Simulation summary

[r²SCAN] monoclinic KSeO2Br in #11: Hill shear modulus = 3.72 GPa, E_Hill = 10.17 GPa, VRH Poisson's ratio = 0.366, vL (polycrystal) = 2.367 km/s, transverse elastic wave velocity in the polycrystal = 1.087 km/s
[SevenNet-l3i5 (machine-learned potential)] rhombohedral SrRhF6 in #148: Hill shear modulus = 11.20 GPa, E_Hill = 26.83 GPa, C11 = 24.68 GPa, C12 = 0.73 GPa, C13 = 14.60 GPa, C33 = 43.61 GPa
[GGA-PBEsol] orthorhombic SiGeO4 in #20: Hill shear modulus = 29.89 GPa, E_Hill = 55.31 GPa, highest phonon frequency at q = 0 for the cell used in the calculation = 1094 cm^-1, mixing energy relative to SiO2 and GeO2 in the P41212 structure = 13.58 meV/atom, vL (polycrystal) = 4.237 km/s, transverse elastic wave velocity in the polycrystal = 3.098 km/s
[GGA-PBEsol] tetragonal Y2Sc2CSn2 in #139: Hill shear modulus = 52.79 GPa, E_Hill = 130.3 GPa, C11 = 182.5 GPa, C12 = 43.43 GPa, C13 = 29.25 GPa, C33 = 167.7 GPa
[PET-OMat-S (machine-learned potential)] orthorhombic IrCo2Al3 in #65: Hill shear modulus = 100.6 GPa, E_Hill = 256.4 GPa, VRH Poisson's ratio = 0.274, vL (polycrystal) = 6.086 km/s, transverse elastic wave velocity in the polycrystal = 3.395 km/s, elastic Debye temperature θD = 486.2 K
[MACE-MPA-0 (machine-learned potential)] Sr8Pt2PdAu in P-1: Hill shear modulus = 7.69 GPa, E_Hill = 19.81 GPa, highest phonon frequency at q = 0 for the cell used in the calculation = 121.2 cm^-1, mixing energy relative to Sr4PtPd and Sr4PtAu in the C2/m structure = 0.190 meV/atom, VRH Poisson's ratio = 0.289, vL (polycrystal) = 2.340 km/s
[PET-OMat-S (machine-learned potential)] cubic K2NaBi in #216: Hill shear modulus = 5.41 GPa, E_Hill = 14.32 GPa, C11 = 18.56 GPa, C12 = 10.91 GPa, C44 = 6.84 GPa, VRH Poisson's ratio = 0.323
[PET-MAD-S 1.6 (machine-learned potential)] triclinic Pd6Cu2AgZn3 in #2: Hill shear modulus = 45.24 GPa, E_Hill = 122.2 GPa, highest phonon frequency at q = 0 for the cell used in the calculation = 237.8 cm^-1, mixing energy relative to Pd2CuZn and Pd2AgZn in the C2/m structure = 6.346 meV/atom, VRH Poisson's ratio = 0.351, vL (polycrystal) = 4.347 km/s
[PET-MAD-S 1.6 (machine-learned potential)] triclinic RbCdIrI2Br2Cl2 in #1: Hill shear modulus = 6.02 GPa, E_Hill = 15.94 GPa, highest phonon frequency at q = 0 for the cell used in the calculation = 307.4 cm^-1, mixing energy relative to RbCdIrBr4Cl2 and RbCdIrI4Cl2 in the C2 structure = -3.550 meV/atom, VRH Poisson's ratio = 0.324, vL (polycrystal) = 2.226 km/s
[PET-MAD-S 1.6 (machine-learned potential)] hexagonal Mo4AlGeC2 in #187: Hill shear modulus = 99.93 GPa, E_Hill = 250.8 GPa, C11 = 281.7 GPa, C12 = 98.74 GPa, C13 = 121.2 GPa, C33 = 292.4 GPa
[PET-OMat-S (machine-learned potential)] tetragonal WRu4Al3 in #123: Hill shear modulus = 116.4 GPa, E_Hill = 298.4 GPa, C11 = 385.2 GPa, C12 = 154.7 GPa, C13 = 144.5 GPa, C33 = 390.9 GPa
[PET-MAD-S 1.6 (machine-learned potential)] trigonal MgLaAg2Hg2 in #164: Hill shear modulus = 13.88 GPa, E_Hill = 38.84 GPa, C11 = 104.2 GPa, C12 = 67.30 GPa, C13 = 42.21 GPa, C33 = 80.35 GPa